Computed values

## Ti3MoPt [Cmcm], (001) surface, 8.8 Å film
LDA results
density of states within about 0.2 eV of the Fermi level: 0.823 states/eV per atom

## MgLa2Zn [Fm-3m], (110) slab, film 5.4 angstroms in thickness
PBEsol results
density of states within about 0.2 eV of the Fermi level: 1.593 states/eV per atom

## ScAlGe [P4/nmm], (100) slab, film 11.6 angstroms in thickness
r2SCAN results
density of states within about 0.2 eV of the Fermi level: 0.516 states/eV per atom

## Rh3Cu [R-3m], (11-20) slab, film 6.7 angstroms in thickness
r2SCAN+SOC results
density of states within about 0.2 eV of the Fermi level: 1.454 states/eV per atom

## MgPtGa3 [I4mm], (100) slab, film 7.6 angstroms in thickness
WC results
remark: doubtful
density of states within about 0.2 eV of the Fermi level: 0.359 states/eV per atom

## antifluorite K2IrBr6, (111) slab, film 11.7 angstroms in thickness
BEEF-vdW results
density of states within about 0.2 eV of the Fermi level: 1.037 states/eV per atom

## AuCuIn4 [P4/mmm], (101) slab, film 3.7 angstroms in thickness
EV93 results
density of states within about 0.2 eV of the Fermi level: 0.459 states/eV per atom

## Hf2ZrC2N [P-3m1], (11-20) slab, film 4.9 angstroms in thickness
HSE06 results
density of states within about 0.2 eV of the Fermi level: 0.319 states/eV per atom

## PdAuSnSb, (11-20) film, about 8 Å thick, with Si for the outermost Sn
PBEsol results
density of states within about 0.2 eV of the Fermi level: 0.380 states/eV per atom

## La3Zn2Sn2 [Immm]
PBEsol results
density of states within about 0.2 eV of the Fermi level: 0.903 states/eV per atom
shear modulus (Hill average): 27.63 GPa
Young's modulus (Hill average): 71.66 GPa
Poisson's ratio (Hill average): 0.297
longitudinal speed of sound in a polycrystal: 3.752 km/s
transverse speed of sound in a polycrystal: 2.017 km/s

## LaYBiTe [R3m], (11-20) slab, film 9.0 angstroms in thickness
SCAN+rVV10 results
density of states within about 0.2 eV of the Fermi level: 0.575 states/eV per atom

## CuIn3 [P21/m], (110) slab, film 3.5 angstroms in thickness
r2SCAN+D4 results
density of states within about 0.2 eV of the Fermi level: 0.426 states/eV per atom